rhombohedral In4GaAs4Sb (R3m) was studied in HSE06, where its calculated band gap equals 0.28 eV.
Within WC, RbScO2 (P63/mmc) (+2% uniaxial strain along [1-100]) is found to have a calculated band gap of 3.37 eV.
rhombohedral Cd4MnSeTe4 (R3m) was studied in TASK (remark: not the ground state), where its calculated band gap equals 1.40 eV.
Within HSE06, trigonal Pb4Cd2Se5Te (P-3m1) ((0001)-plane biaxial strain: +0.75%) is found to have a calculated band gap of 0.81 eV.
tetragonal TaCo2B2 (I4/mmm) (-2.25% (110) biaxial strain, out-of-plane dimension fixed) was studied in HSE03, where its calculated band gap equals 0.00 eV.
tetragonal Ta2Rh (I4/mcm) was studied in HSEsol, where its calculated band gap equals 0.00 eV.
Sc3Pb (Pm-3m) was studied in revTPSS, where its calculated band gap equals 0.00 eV.
tetragonal MgAu2Ga (P4/mmm) was studied in BLYP, where its calculated band gap equals 0.00 eV.
In the lab, CdTe (F-43m) at ambient pressure shows a band gap of 1.5 eV (bulk). Within HSE06, zinc-blende CdTe (F-43m) (at p = 4 GPa) is found to have a calculated band gap of 1.81 eV.
rhombohedral Al6BAs7 (R3m) was studied in HSE06, where its calculated band gap equals 1.04 eV.
Within WC, orthorhombic Ta3TiC4 (Pmmm) is found to have a calculated band gap of 0.00 eV.
Within HSE06, Cd3Hg2S4Te (Imm2) is found to have a calculated band gap of 0.72 eV.
Within HSE06, cubic LiLuC (F-43m) (same cell size and shape as LiScC) is found to have a calculated band gap of 1.41 eV.
Within HSE06, monoclinic Mg2NaInSe4 (Cm) (same cell size and shape as Mg2AgInSe4) is found to have a calculated band gap of 2.08 eV.
tetragonal VCu3 (I4/mmm) (same cell size and shape as VNi3) was studied in HSE06, where its calculated band gap equals 0.00 eV.
tetragonal Sb2CrO2S3 (I4/mmm) was studied in LDA, where its calculated band gap equals 0.00 eV.
Within PBEsol, Sn2PbSi (P3m1) (at 3 GPa) is found to have a calculated band gap of 0.00 eV.
Within HSEsol, tetragonal BaIr2BAs (I4mm) is found to have a calculated band gap of 0.00 eV.
Within HSE06, TaNbCu3Ru3 (P4mm) is found to have a calculated band gap of 0.00 eV.
orthorhombic Sr2HfS4 (Pbam) ([010] axis strained uniaxially by -0.5%) was studied in r²SCAN, where its calculated band gap equals 1.85 eV.
Ca3SiF2 (Cmcm) was studied in PBE0, where its calculated band gap equals 2.25 eV.
rhombohedral AlTe (R-3m) was studied in rev-vdW-DF2, where its calculated band gap equals 0.91 eV.
rhombohedral Sb2Se2Te (R-3m) ([0001] axis strained uniaxially by -2%) was studied in HSE06+D3(BJ), where its calculated band gap equals 0.45 eV.
When HfB (phase not stated) is measured, the band gap is 0 eV (a metal, no gap). Within BEEF-vdW, FeB-type HfB (Pnma) is found to have a calculated band gap of 0.00 eV.